At the PBE+D3(BJ) level, HfZrTaNbS₈ (P2/m, #10) ((1,1) superlattice) (remark: doubtful) shows an average DOS within approximately ±0.4 eV of the Fermi level of 0.369 states/eV per atom.

According to GGA-PBEsol, MnCrNi₂As₂ (Pm, #6) ((2,2) superlattice) has a mean interatomic distance between manganese and its 9 nearest neighbouring atoms of 2.548 angstrom and a mean interatomic distance between chromium and its 9 nearest neighbouring atoms of 2.564 angstrom.

According to PBE+D3(BJ), a free-standing 2D crystal of tin(IV) sulfide (bilayer, one layer rotated by 180°, S directly above S) has an electron affinity of 5.27 eV.

According to r²SCAN, MnCoAs (F4̄3m, #216) (remark: doubtful) has an average DOS within approximately ±0.4 eV of the Fermi level of 0.490 states/eV per atom, a near-EF spin polarization of 82.94 % and a max. atomic spin moment ms of 3.579 μB.

According to GGA-PBE, Ni₄GaGeAl₂ (P4/mmm, #123) ((1,1) superlattice) has a computed band gap of 0.00 eV.

At the LDA level, TaMoSe₄ (P6̄m2, #187) shows an average DOS within approximately ±0.4 eV of the Fermi level of 0.364 states/eV per atom.

According to PBE+D3(BJ), VSnS₄ (P3̄m1, #164) has a V/N of 19.6 Å3/atom.

At the PW91 level, Ca₄AsPO (I4mm, #107) ((3,3) superlattice) shows a hole conductivity effective mass (directional harmonic mean) of 0.373 m_e.

At the GGA-PBEsol level, LiSc (P4/mmm, #123) ((1,1) superlattice) shows an average DOS within approximately ±0.4 eV of the Fermi level of 1.296 states/eV per atom.

At the GGA-PBE level, HfScN2 (P4/nmm) (2 + 2 superlattice) shows a ρ of 9.004 g/cm^3, a mean NN distance of 2.221 angstrom, a unit-cell edge length a of 3.200 angstrom, a unit-cell edge length c of 9.058 angstrom, a mean interatomic distance between hafnium and its 6 nearest neighbouring atoms of 2.262 angstrom and a mean interatomic distance between scandium and its 6 nearest neighbouring atoms of 2.266 angstrom.

According to PBE+D3(BJ), a sheet of HfTe2 (two layers, parallel, Te over Te) has an average DOS within approximately ±0.2 eV of the Fermi level of 0.270 states/eV per atom and a binding energy per unit area between the two layers of 0.300 J/m^2.

According to PBE+D3(BJ), a sheet of MnBi2Te4 has a net magnetization of 0.71 Bohr magnetons per atom.

At the PET-OMAD-S (machine-learned potential) level, Na₂Zn₃Te₄ (P4̄3m, #215) shows a ΔHf of -0.41 eV per atom.

At the r²SCAN level, MoSiC2 (P63mc) shows an average DOS within approximately ±0.4 eV of the Fermi level of 0.424 states/eV per atom.

At the PET-OMat-S (machine-learned potential) level, Ga₃SbPAs (Pmm2, #25) ((1,1) superlattice) shows a V/N of 24.8 Å3/atom.

At the PBE+D3(BJ) level, a free-standing 2D crystal of diindium tritelluride (bilayer, parallel stacking, Te over In) shows a work function Φ of 5.27 eV.